According to r²SCAN on HSE06 geometries, S on N's site next to a vacancy of B in BN in F-43m (charge -1, spin 1/2, about C3v symmetry, nucleus: B with 4 N at 1.51 to 1.60 Å, 3.52 Å from the atom with the most spin, mean of 3 alike) (remark: in a test radical the isotropic part was over 25% off the all-electron value) has an isotropic ¹¹B hyperfine coupling a of -0.83 MHz and an axial ¹¹B hyperfine coupling b (A∥ = a + 2b) of 1.50 MHz.